r²SCAN run on arsenopyrite-type FeAsTe finished: average volume per atom = 18 Å³ per atom